Computed values

Compound, System, Functional, Remark, Result
otherwise H-saturated Ge(110), "reaction SiH2I2(g) → SiH2I* + I* (dissociative adsorption) at two bonded surface atoms (bare Ge and bare Ge), periodic surface cell, 1.36 nm²", HSE06-D3(BJ)//r2SCAN+rVV10, not checked against measurements, precursor-state adsorption energy before reaction (negative = bound) -0.80 eV; energy of the product relative to the separated reactants -2.45 eV
β-Si3N4(0001) with NH2 at 6.0 × 10¹⁴ cm⁻² and NH at 6.0 × 10¹⁴ cm⁻², "reaction N-SiH2Cl* + NH2 → N-SiHCl* + NH3 (hydrogen abstraction by a radical; following N-H* + SiH2Cl2 → N-SiH2Cl* + HCl; the grafted Si is bonded to one NH of the surface), slab area 1.50 nm² per cell", RPBE//r2SCAN+rVV10, not checked against measurements; no other adsorption site was searched, energy of adsorption of the unreacted species (exothermic taken as negative) -0.02 eV
SiO2(101) surface in the α-cristobalite phase with a silanol number of 4.9 OH/nm² (single silanols), "etch step (*O)3SiF + SF4(g) → (*O)2SiF2 + *OSF3 (SF4 breaking the Si-O back bond), supercell cross-section 1.63 nm²", r2SCAN+rVV10, not checked against measurements, adsorption energy of the pre-reaction complex (negative if exothermic) -0.59 eV; E(product) − E(separated reactants) 0.45 eV
clean Si(001)-(2×1) with rebonded SB steps, "reaction SiH3Cl(g) → SiH2Cl* + H* (dissociative adsorption) at the two atoms of the upper terrace's last dimer (bare Si and bare Si), periodic surface cell, 4.73 nm²", r2SCAN+rVV10, "not checked against measurements; the steps were kept buckled, though a level form with spins is lower in some methods", precursor-state adsorption energy before reaction (negative = bound) -0.36 eV; energy of the product relative to the separated reactants -2.18 eV
Si0.5Ge0.5(100)-(2×1) slab with every dimer atom bonded to a single Cl, "etch step (*Ge)(*GeCl)(*Si)SiCl + HCl(g) → (*Ge)(*GeCl)SiCl2 + *SiH (HCl breaking the Si-Si back bond), 1.22 nm^2 surface supercell", ωB97M-V//r2SCAN+rVV10, not checked against measurements; one random arrangement of the alloy, adsorption energy of the unreacted molecule (negative = exothermic) -0.16 eV; E(product) − E(separated reactants) -0.20 eV
hydroxylated m-HfO2(-111) with 2.3 terminal and 2.3 bridging OH/nm², "etch step HCl(g) → Cl (on 1 Hf) + H (on 1 O) (HCl splitting its H-Cl bond, starting over Hf and O), 1.31 nm^2 surface supercell", HSE06-D3(BJ)//r2SCAN+rVV10, not checked against measurements, adsorption energy of the unreacted molecule (negative = exothermic) -0.60 eV; E(product) − E(separated reactants) -1.70 eV